First-principles data

Compound & Symmetry & System & Method & Result \\
\hline
AsKS2Sc2(01-13) surface & P-3m1 & - & r²SCAN+rVV10 & specific surface energy 0.67 J/m² \\
MgNi18In4SnN6 & C2/m & slab: large & r2SCAN & r²SCAN ΔE_ads(H) -0.48 eV \\